First-principles data

| formula | space group | case | method | remark | result |
|---|---|---|---|---|---|
| CdHg2Zn2Se5 | I-4m2 | +2% biaxial strain in the (001) plane, other dimensions held | HSE06 hybrid DFT | - | theoretical band gap Eg 0.87 eV |
| silver nitrate | R-3c | - | HSE06 hybrid DFT | - | theoretical direct band gap 3.877 eV |
| SiSnO4 | P21/c | - | r2SCAN meta-GGA | - | ⟨d⟩ from the Si site to its 6 NNs 1.817 Å |
| Al4GeO8 | C2/m | uniaxially strained by +2% along [100], zero transverse strain | r2SCAN meta-GGA | - | mean distance to the closest neighbouring atom 1.800 Å; minimum first-shell distance around Al 1.751 Å; longest Al–neighbour distance in the first coordination sphere 2.038 Å |
| InGeS | R-3m | - | rVV10 | - | second-order elastic constant C44 13.24 GPa; isotropic Poisson ratio (VRH) 0.275 |
| Ni3Sn4 | C2/m | +3.6% shear deformation between [010] and [100] | HSE06 hybrid DFT | without LO-TO splitting | ω_max(Γ) 244 cm^-1 |
| Si2CGe | Pmm2 | - | HSE06 hybrid DFT | - | volume per atom 15.5 Å3/atom |
| MgZrFe4 | F-43m | - | r2SCAN meta-GGA | - | density of states N(E) averaged over approximately EF ± 0.2 eV 0.929 states/eV per atom; spin polarization ratio near the Fermi energy -65.34 %; largest single-site spin moment (m_max) 2.482 μB |
| Au3Pd | Pmm2 | - | r2SCAN meta-GGA | - | density of states N(E) averaged over approximately EF ± 0.2 eV 0.311 states/eV per atom; mean carrier speed at the Fermi energy 9.439 10⁵ m/s; free-carrier plasma energy averaged over all directions 6.776 eV; bulk resistivity × MFP, directional mean 10.48 10⁻¹⁶ Ω m² |
| InGaSTe | P-3m1 | -1% biaxial strain in the (0001) plane | rVV10 | - | strain energy 1.273 meV atom⁻¹; average in-plane stress (tensile positive) -0.695 GPa |
| VW | Cmmm | - | r2SCAN meta-GGA | - | density of states N(E) averaged over approximately EF ± 0.2 eV 0.915 states/eV per atom; mean carrier speed at the Fermi energy 4.902 10⁵ m/s; free-carrier plasma energy averaged over all directions 7.185 eV; bulk resistivity × MFP, directional mean 5.909 10⁻¹⁶ Ω m² |
| Hf3GeO8 | P-43m | - | HSE06 hybrid DFT | - | theoretical band gap Eg 6.11 eV |